First-principles data

crystal; space group; case; method; remark; result; observed
Ga2In3P4As; R3m, rhombohedral; at 4 GPa; DFT (PBEsol); -; hole mass (harmonic mean over directions) 0.148 m_e; -
Al12Sb3PAs8; Cm, monoclinic; -; PBE0@PBE; -; calculated band gap 2.6 eV; -
wurtzite ZnSe; -; -; DFT (PBEsol); doubtful; static dielectric constant 10; ZnSe (F-43m): static permittivity 9.1 (unclamped)
InCl; Cmcm; +2.4% uniaxial strain along [010]; DFT (PBEsol); doubtful; "mean electronic relative permittivity 7.094; long-wavelength refractive index (mean over directions) 2.663"; -
Na2Pb2Cl3I3; P-4m2; at 2 GPa; DFT (PBE); -; hole mass (harmonic mean over directions) 0.524 m_e; -
YSc2N3; Immm, orthorhombic; -; SCAN; doubtful; electron effective mass 0.23 electron masses; -
MoTiSe2O2; P-6m2, hexagonal; -; PBE+D3(BJ); -; "density 6.161 g/cm³; mean distance to the nearest neighbour 2.321 Å; lattice constant a 2.943 Å; lattice constant c 11.99 Å; mean distance from the O site to its 3 nearest neighbours 2.078 Å"; -
GeSiO2S2; C2, monoclinic; +2.25% shear strain between [010] and [100]; HSE06@PBE; -; calculated band gap 3.6 eV; -
CdZn3S3Se; R3m; -1.5% uniaxial strain along [0001]; DFT (PBEsol); -; static dielectric constant 10; -
ZnCd3Te4; Cm, monoclinic; -1.5% biaxial strain in the (001) plane; DFT (PBEsol); -; electron effective mass 0.07 electron masses; -
Hg6SeS2Te3; P31m, trigonal; -; DFT (PBE); -; "density 7.373 g/cm³; mean distance to the nearest neighbour 2.691 Å; lattice constant a 7.802 Å; lattice constant c 7.389 Å; mean distance from the Hg site to its 4 nearest neighbours 2.766 Å"; -
SnSi4Ge5; I-4, tetragonal; +1.6% uniaxial strain along [001], other dimensions held; HSE06@PBE; -; calculated band gap 1.0 eV; -
NbZrSr2O6; P4/mmm, tetragonal; at 6 GPa; DFT (PBEsol); -; change in volume -3.152 %; -
TiNbCSi; R3m; -; SevenNet-l3i5 (machine-learned potential); -; volume 14 Å³ per atom; -
NiScCa3O6; R-3c, rhombohedral; -; DFT (r2SCAN); -; largest spin moment on one atom 0.970 μB; -
Nb2CN; Imma; -; DFT (PBE); -; formation energy -0.8 eV per atom; -
Hf2LaKO6; P4/mmm, tetragonal; -; SevenNet-0 (machine-learned potential); -; "elastic constant C44 72.21 GPa; Poisson's ratio (Hill average) 0.278; longitudinal speed of sound in a polycrystal 6.184 km/s; transverse speed of sound in a polycrystal 3.428 km/s; elastic Debye temperature 471.1 K"; -
Ga2VTaBe2; P-6m2, hexagonal; -; DFT (PBEsol); doubtful; "density 8.534 g/cm³; mean distance to the nearest neighbour 2.374 Å; lattice constant a 3.857 Å; lattice constant c 5.879 Å; mean distance from the Ga site to its 3 nearest neighbours 2.227 Å"; -
TiZrS2Se2; -; freestanding sheet; DFT (r2SCAN); -; ionization energy 5.9 eV; -
EuAuHg2In3; Pmmn; -; PBE+U; -; largest spin moment on one atom 6.760 μB; -
HfSeTe; P21/m, monoclinic; -; PBE+D3(BJ); -; "density of states within about 0.4 eV of the Fermi level 0.197 states/eV per atom; energy relative to the P3m1 order 6.549 meV/atom"; -
Zr3Ag; Pm-3m; -; AM05; -; lowest optical phonon at the zone centre (negative if imaginary) 119.3 cm⁻¹; -
Cu6PtCo; P-6m2, hexagonal; -; MACE-MPA-0 (machine-learned potential); -; bulk modulus 150 GPa; -
GeSi5C6; P3m1, trigonal; -; DFT (PBE); -; hole mass (harmonic mean over directions) 0.610 m_e; -
Pb3S2Se; P-3m1, trigonal; -3% biaxial strain in the (0001) plane, other dimensions held; DFT (PBEsol); -; "mean distance to the nearest neighbour 2.918 Å; shortest distance from S to its first shell of neighbours 2.898 Å; longest distance from S to its first shell of neighbours 2.900 Å"; -
Ti2CuScO6; I-42m, tetragonal; -; DFT (r2SCAN); -; formation energy -2.8 eV per atom; -
Al2B2N3P; Pmm2, orthorhombic; -; rev-vdW-DF2; -; "lattice constant a 3.014 Å; lattice constant b 6.225 Å; lattice constant c 5.348 Å; density 2.459 g/cm³; mean distance to the nearest neighbour 1.600 Å"; -
TlCsIBr; P4/mmm, tetragonal; -; DFT (PBE); -; electron effective mass 0.49 electron masses; -
HfTiCN; R3m; -; DFT (PBEsol); -; formation energy -1.5 eV per atom; -
NiAl3; Pm-3m, cubic; -; DFT (PBE); -; bulk modulus 112 GPa; -
Cd4S3Se; C2/m, monoclinic; -; DFT (PBE); -; volume 22 Å³ per atom; -
Ga5P2As3; R3m; -; DFT (PBEsol); -; formation energy -0.3 eV per atom; -